| formula | space group | system | theory | remark | result |
|---|---|---|---|---|---|
| Ti3Te4 | - | (110)-cut slab, ~7 Å thick, outermost Te replaced by Se | HSE06 | - | maximum site-projected spin moment 1.135 μB |
| orthorhombic VNbO4 | No. 35 | (100) surface, film thickness 9.9 Å | PBEsol | doubtful | maximum site-projected spin moment 1.573 μB |
| CuTa2O6 | P-1 | - | r2SCAN+D3(BJ)-ATM | not the ground state | maximum site-projected spin moment 0.704 μB |
| orthorhombic CrAlSe3 | No. 36 | 2D slab, 1L | r2SCAN+rVV10 | - | maximum site-projected spin moment 3.049 μB |
| monoclinic CuGeO3 | No. 12 | - | r2SCAN | not the ground state | maximum site-projected spin moment 0.695 μB |
| monoclinic CsCr5S8 | No. 12 | - | PBEsol | not the ground state | maximum site-projected spin moment 2.767 μB |
| rhombohedral MgNi4O8 | No. 166 | - | PBEsol | doubtful: the moment doesn't fit the electron count, so bands are partly filled on this k-mesh | maximum site-projected spin moment 1.436 μB |
| double perovskite La2NiTiO6 | - | (010) surface, film thickness 8.3 Å | WC | - | maximum site-projected spin moment 1.535 μB |
| Zr2CoS4 | Cm | (010) surface, 8.9 Å film | HSE06 | - | maximum site-projected spin moment 1.837 μB |
| trigonal LaIrSbO6 | No. 149 | - | HSE12s | - | maximum site-projected spin moment 0.798 μB |
| VBiO3 | Pnma | (100) surface, 5.6 Å film | r2SCAN+rVV10 | - | maximum site-projected spin moment 1.168 μB |
| tetragonal YbMnSb2 | No. 129 | point defect Pb(Sb) (8-fold site), substituted fraction x = 1/16 | r2SCAN | - | maximum site-projected spin moment 4.082 μB |
| trigonal Ba2NiF6 | No. 164 | (10-10) surface, film thickness 9.9 Å | r2SCAN+rVV10 | - | maximum site-projected spin moment 1.740 μB |
| hexagonal Ho3CuSiS7 | No. 173 | - | HSE06 | - | maximum site-projected spin moment 3.994 μB |
| hexagonal CsVI3 | No. 194 | (10-10) surface, film thickness 13.8 Å | r2SCAN | not the ground state | maximum site-projected spin moment 2.790 μB |
| GdCuO2 | P63/mmc | Zr substituting for Gd, 1 in 8 | HSE06 | doubtful | maximum site-projected spin moment 6.860 μB |
| elpasolite Rb2NaCuF6 | - | point defect Zn(Cu), substituted fraction x = 1/4 | PBEsol | - | maximum site-projected spin moment 1.035 μB |
| MgMn2SnO6 | R3 | - | r2SCAN | - | maximum site-projected spin moment 4.093 μB |
| monoclinic LiMnF4 | No. 14 | - | LDA+U | - | maximum site-projected spin moment 3.743 μB |
| Mg2Ga2AlVS6Se2 | Cm | - | WC | - | maximum site-projected spin moment 1.628 μB; 50th-percentile optical transition energy 4.767 eV |
| alpha-Mg2C3 | - | point defect Re(Mg), 6.25% Re substitution | r2SCAN | doubtful | maximum site-projected spin moment 0.368 μB |
| cubic Sr2CoNbO6 | No. 225 | point defect Rb(Sr), substituted fraction x = 1/8 | r2SCAN | - | maximum site-projected spin moment 3.127 μB |
| rhombohedral MgSnF6 | No. 148 | point defect Bi(Sn), substituted fraction x = 1/4 | HSE06 | doubtful: differences from other cells or methods may come from unequal k-meshes, smearings or other settings | maximum site-projected spin moment 0.215 μB |
| cubic ScRhZn4 | No. 216 | point defect V(Rh) (q = 0), periodic cell with 24 atoms | r2SCAN | - | maximum site-projected spin moment 0.091 μB |